Calculated properties

[the study of a defect (r2SCAN+rVV10, against HSE06's band edges)] In₂AgAsS₂ in I4̄m2, tetragonal, Liᵢ defect: mid-gap defect formation energy in the most favourable chemical-potential limit = 0.62 eV, interstitial formation energy at mid-gap (elemental reference) = -1.63 eV
[the study of a defect (r2SCAN, against HSE06's band edges, with one trapped carrier's self-interaction removed)] 8H-SiC in P6₃mc, hexagonal, Ir_Si defect: mid-gap defect formation energy in the most favourable chemical-potential limit = 4.44 eV
[the study of a defect (r2SCAN, against HSE06's band edges)] Sr7V4Te12O41 in P-1, Sb on Te's site: mid-gap defect formation energy in the most favourable chemical-potential limit = 0.96 eV
[the study of a defect (r2SCAN, against HSE06's band edges)] BiGa₂P in I4̄2d, tetragonal, Sn_Bi defect: mid-gap defect formation energy in the most favourable chemical-potential limit = 0.24 eV
[the study of a defect (r2SCAN, against HSE06's band edges)] SnHgCuAgTe₄ in I4̄, tetragonal, Clᵢ defect: mid-gap defect formation energy in the most favourable chemical-potential limit = 1.47 eV, interstitial formation energy at mid-gap (elemental reference) = 0.10 eV
[the study of a defect (r2SCAN, against HSE06's band edges)] ordered BeGe₀.₅Si₀.₅N₂ in I4̄, tetragonal, Mn_Ge defect: mid-gap defect formation energy in the most favourable chemical-potential limit = 1.64 eV
[the study of a defect (r2SCAN, against HSE06's band edges, with one trapped carrier's self-interaction removed)] Sr3MoO6 in R-3, O vacancy: mid-gap defect formation energy in the most favourable chemical-potential limit = -0.92 eV
[the study of a defect (r2SCAN+rVV10, against HSE06's band edges, with one trapped carrier's self-interaction removed)] As₂O₃ in P2₁, monoclinic, Hᵢ defect: mid-gap defect formation energy in the most favourable chemical-potential limit = 1.48 eV
[the study of a defect (r2SCAN, against HSE06's band edges)] CuCdAlS3 in Cm, K on Al's site: mid-gap defect formation energy in the most favourable chemical-potential limit = 2.11 eV
[the study of a defect (r2SCAN, against HSE06's band edges, with one trapped carrier's self-interaction removed)] monoclinic MoY₂O₆, Pᵢ defect: mid-gap defect formation energy in the most favourable chemical-potential limit = 0.96 eV, interstitial formation energy at mid-gap (elemental reference) = -2.19 eV
[the study of a defect (r2SCAN+rVV10, against HSE06's band edges)] SnIn₂Te in I4̄2d, tetragonal, vanadium on the indium site: mid-gap defect formation energy in the most favourable chemical-potential limit = 1.62 eV
[the study of a defect (r2SCAN, against HSE06's band edges)] ordered Ga₀.₅Al₀.₅Sb in R3m, rhombohedral, Ti_Ga defect: mid-gap defect formation energy in the most favourable chemical-potential limit = 1.57 eV, mid-gap defect formation energy minimised over sites and allowed chemical potentials = 1.57 eV
[the study of a defect (r2SCAN, against HSE06's band edges)] Ca₃SbBO₃ in P6₃/mmc, hexagonal, Nᵢ defect: mid-gap defect formation energy in the most favourable chemical-potential limit = 2.41 eV, interstitial formation energy at mid-gap (elemental reference) = 1.15 eV
[the study of a defect (r2SCAN, against HSE06's band edges, with one trapped carrier's self-interaction removed)] ordered Ga₀.₅Al₁.₅O₃ in R3̄, rhombohedral, Naᵢ defect: mid-gap defect formation energy in the most favourable chemical-potential limit = 3.54 eV, interstitial formation energy at mid-gap (elemental reference) = 2.20 eV
[the study of a defect (r2SCAN, against HSE06's band edges)] ordered Cu₂Hg₀.₆Zn₀.₄SnS₄ in C2, monoclinic, Asᵢ defect: mid-gap defect formation energy in the most favourable chemical-potential limit = 2.17 eV, interstitial formation energy at mid-gap (elemental reference) = 2.17 eV
[the study of a defect (r2SCAN+rVV10, against HSE06's band edges)] ordered InAs₀.₇₅P₀.₂₅ in Pmm2, orthorhombic, Naᵢ defect: mid-gap defect formation energy in the most favourable chemical-potential limit = 0.19 eV, interstitial formation energy at mid-gap (elemental reference) = -0.51 eV
[the study of a defect (r2SCAN+rVV10, against HSE06's band edges)] CdZnTe2 in I-42d, Na on Zn's site: mid-gap defect formation energy in the most favourable chemical-potential limit = 0.58 eV
[the study of a defect (r2SCAN+rVV10, against HSE06's band edges)] BiMgBaF in P4/nmm, tetragonal, Si_Bi defect: mid-gap defect formation energy in the most favourable chemical-potential limit = 0.33 eV
[the study of a defect (r2SCAN, against HSE06's band edges)] ordered In₀.₂₅Al₀.₇₅N in Cm, monoclinic, Pd_Al defect: mid-gap defect formation energy in the most favourable chemical-potential limit = 5.25 eV
[the study of a defect (r2SCAN, against HSE06's band edges)] Ti₃GeO₈ in C222, orthorhombic, Sc_Ge defect: mid-gap defect formation energy in the most favourable chemical-potential limit = 0.74 eV
[the study of a defect (r2SCAN, against HSE06's band edges)] ordered AgAlSe₁.₅S₀.₅ in C2, monoclinic, Mn_Al defect: mid-gap defect formation energy in the most favourable chemical-potential limit = 0.13 eV, mid-gap defect formation energy minimised over sites and allowed chemical potentials = 0.13 eV
[the study of a defect (r2SCAN, against HSE06's band edges)] Al₇YN₈ in Cm, monoclinic, Co_Al defect: mid-gap defect formation energy in the most favourable chemical-potential limit = 1.90 eV
[the study of a defect (r2SCAN, against HSE06's band edges, with one trapped carrier's self-interaction removed)] lakargiite (ZrCaO₃), Liᵢ defect: mid-gap defect formation energy in the most favourable chemical-potential limit = -0.48 eV, interstitial formation energy at mid-gap (elemental reference) = -0.77 eV
[the study of a defect (r2SCAN, against HSE06's band edges, with one trapped carrier's self-interaction removed)] Al₅La₃O₁₂ garnet, Mgᵢ defect: mid-gap defect formation energy in the most favourable chemical-potential limit = 0.42 eV, interstitial formation energy at mid-gap (elemental reference) = -0.55 eV